We ran r2SCAN meta-GGA on Ca2 In1 Ir2 [C2/c] and found that its absorption of a small sphere in water (400 to 700 nm) is 14 μm²/μm³ and its absorption of a small sphere in water (700 to 1350 nm) is 6.1 μm²/μm³. We ran r2SCAN meta-GGA on Hf1 N3 Y2 [I4/mmm] and found that its mean Bader charge (Y) is 1.88 e, its mean Bader charge (Hf) is 2.17 e and its mean Bader charge (N) is -1.97 e. When Cd3 Na1 O4 Rb1 [Cm] is calculated with r2SCAN meta-GGA, the nearest neighbours (Cd–O) is 2.10 Å, the nearest neighbours (Na–O) is 2.25 Å and the nearest neighbours (Rb–O) is 3.05 Å. When In1 Pd5 Se2 [I4/mmm] is calculated with r2SCAN+rVV10, the states at the Fermi level is 0.45 per eV per atom. When AcI2F [R3m] is calculated with HSE06 hybrid DFT, the computed least direct gap is 4.36 eV, the computed band gap with spin-orbit coupling is 3.88 eV and the computed least direct gap with spin-orbit coupling is 3.96 eV. We ran r2SCAN+rVV10 on Ba2SrPd4Sb3 [P-4m2] and found that its quadrupole coupling size (Sr) is 81.3 MHz and its highest NQR line (Sr) is 13.5 MHz. We ran r2SCAN meta-GGA on tin-119 Mössbauer spectra of C2 Hf3 Sn2 Ti1 [P3m1] and found that its mean isomer shift against CaSnO3 or SnO2 is 2.02 mm/s. We ran r2SCAN meta-GGA on Cr1 Cu1 Fe1 Te4 [P4_122] and found that its field gradient Vzz (Cr) is -0.59 ×10²¹ V/m², its field gradient's asymmetry (Cr) is 0.05, its quadrupole coupling size (Cr) is 2.13 MHz and its highest NQR line (Cr) is 1.07 MHz.